Computed values

Formula, Symmetry, Case, Functional, Result
PbGa2Br6, #146, -4.5% biaxial strain in the (0001) plane, r2SCAN+D3(BJ), elastic strain energy 13.59 meV/atom; average in-plane stress (tensile positive) -1.669 GPa
bismite (bismuth(III) oxide), -, +1.6% biaxial strain in the (001) plane, r2SCAN meta-GGA, elastic strain energy 2.752 meV/atom; average in-plane stress (tensile positive) 1.562 GPa
tetragonal platinum(II) sulfide, -, +2.25% shear strain between [001] and [100], r2SCAN meta-GGA, elastic strain energy 0.850 meV/atom; shear stress σ_s 0.647 GPa
LiSnAs, R-3m, -1% biaxial strain in the (10-10) plane, GGA-PBEsol, elastic strain energy 1.102 meV/atom; average in-plane stress (tensile positive) -0.830 GPa
ordered ZrTa0.5Nb0.5O4F, #3, +2.25% biaxial strain in the (001) plane, OFR2, elastic strain energy 12.43 meV/atom; average in-plane stress (tensile positive) 6.588 GPa
ordered Mg0.75Zn0.25O, #166, "+1.6% uniaxial strain along [1-100], other dimensions held", r2SCAN meta-GGA, elastic strain energy 2.344 meV/atom; uniaxial stress (tension positive) 5.275 GPa
LuKSe2, #164, +1% biaxial strain in the (10-10) plane, PET-MAD-S 1.6 (machine-learned potential), elastic strain energy 1.544 meV/atom; average in-plane stress (tensile positive) 0.818 GPa
GaBAs2, P3m1, +2.4% biaxial strain in the (0001) plane, GGA-PBEsol, elastic strain energy 13.00 meV/atom; average in-plane stress (tensile positive) 4.611 GPa